Calculated properties

Formula  Symmetry  System  Functional  Near-Fermi-level density of states (DOS, window half-width ≈ 0.4 eV) [states/eV per atom]
Zn3Zr2  P4/mbm, no. 127  neutral zinc-site vacancy (9-fold site), simulation box of 30 atoms  PBEsol  0.607